Computed values

Q: What does HSE06 give for NaSrSb (space group F-43m, no. 216)?
A: The calculated VBM–CBM gap is 2.2 eV.

Q: What does PBE give for Sr5I2O12 (space group R-3, no. 148) (no spin)?
A: The calculated VBM–CBM gap is 2.3 eV.